## K$_5$Sr$_2$Bi$_3$ (I4/mmm), (100)-oriented surface, 11.5-Å-thick slab
DFT-PBEsol results
electron affinity (EA): 2.61 eV

## InTe (P63/mmc), sheet, 2 layers
DFT-HSE06 results
electron affinity (EA): 3.79 eV

## alpha-cristobalite GeO2 (P41212), (001) surface, 9.0 Å film
PBE+D3(BJ) results
electron affinity (EA): 5.61 eV

## 1T-HfS$_2$ (P$\bar{3}$m1), 2D form, 3 layers thick
DFT (LDA) results
electron affinity (EA): 5.52 eV

## ordered Sn$_{0.25}$Si$_{0.75}$ (P2/m), (100)-oriented surface, 22.8 Å thick hydrogen-passivated film
HSE06@PBE results
electron affinity (EA): 3.70 eV

## MgSnAs2 (R3m), (11-20) surface, 4.3 Å film
DFT-PBEsol results
electron affinity (EA): 4.17 eV

## anti-CdCl2-type Cs$_2$O, (11$\bar{2}$0)-oriented surface, 8.2-Å-thick slab
optB88-vdW results
electron affinity (EA): 1.71 eV
measured: Cs2O (R-3m): electron affinity = 0.6 eV

## In3AsSb2 (I-4m2), (100) surface, 4.5 Å film
HSE06+D3(BJ) results
electron affinity (EA): 3.66 eV

## ordered GeS$_{0.2}$Te$_{0.8}$ (Cm), (010)-oriented surface, 6.1-Å-thick slab
DFT (LDA) results
electron affinity (EA): 4.43 eV

## SnSi$_5$ (P3m1), (11$\bar{2}$0)-oriented surface, 7.9 Å thick hydrogen-passivated film
DFT-PBEsol results
electron affinity (EA): 3.58 eV

## GaSb, slab model of the (110) surface, approximately 9 Å thick
revPBE results
electron affinity (EA): 3.79 eV

## 3R-MoSe2 (R3m), sheet, 4 layers
DFT (LDA) results
remark: doubtful
electron affinity (EA): 4.45 eV

## BN (P$\bar{6}$m2), 2D form, 3 layers thick
revPBE results
electron affinity (EA): 1.18 eV
measured: BN (cubic, F-43m): electron affinity = -0.3 eV

## InGaSSe, Mg dopant on an In site in a sheet, site fraction 1/9
HSE06@PBE results
remark: doubtful
electron affinity (EA): 5.49 eV

## Ge (Ia$\bar{3}$), (110)-oriented surface, 4.9 Å thick hydrogen-passivated film
PW91 results
electron affinity (EA): 3.59 eV

## corundum-type In$_2$O$_3$ (R$\bar{3}$c), (10$\bar{1}$1)-oriented surface, 4.6-Å-thick slab
DFT-PBEsol results
electron affinity (EA): 5.00 eV
measured: In2O3 (Ia-3): electron affinity = 4.5 eV